- Ca3ZnAl3Ge2 (P-62m): HISS density of states within about 0.2 eV of the Fermi level 0.247 states/eV per atom
- Hf3AlN (Cmcm), Se at the N position (Se_{N}), 1 in every 6 substituted: HSE06 hybrid DFT substitution energy 2.88 eV
- VMo4GeSi2 (I4/mcm): PET-OMat-S (machine-learned potential) volume 14.4 Å³/atom
- (101)-oriented BaCa surface (P4/nmm), 8.3 Å thin film: HISS (remark: doubtful: it includes the strain energy of another functional's geometry) surface energy 0.42 J/m2
- Cu2CrGaO4 (C2/m), Ni at the Cu position (Ni_{Cu}), 1 in every 8 substituted: r2SCAN meta-GGA substitution energy 0.55 eV
- (010)-oriented Au2Cu surface (Pnma), 8.0 Å thin film: DFT (PBEsol) (remark: doubtful: the k-mesh, or the interpolation on it, may be too coarse) work function 4.96 eV
- (001)-oriented MoCo3 surface (Pmmn), 8.8 Å thin film: DFT (PBEsol) surface energy 3.15 J/m2
- LaAuSi (Cmcm): r2SCAN meta-GGA lattice constant a 4.368 Å, lattice constant b 7.552 Å, lattice constant c 8.518 Å, density 8.604 g/cm³, mean distance to the nearest neighbour 2.778 Å, mean distance from Au to its 3 nearest neighbours 2.520 Å